Computed values

ordered ZnPbS$_{0.5}$SeTe$_{0.5}$ [Amm2] | B1WC | theoretical lowest direct bandgap: 1.779 eV | median photon energy of the optical transitions: 4.482 eV
Co2 Ge1 Mo1 Si2 Ti3 [Pm] | HSE06 | density of electronic states g(E) within roughly 0.4 eV on either side of the Fermi level: 0.353 states/eV per atom
KHI2 [R-3m] | HISS | average volume per atom: 46.6 A^3/atom
Mo3 Pt1 S4 Te4 [R3m] | HSE06 | density of electronic states g(E) within roughly 0.4 eV on either side of the Fermi level: 0.194 states/eV per atom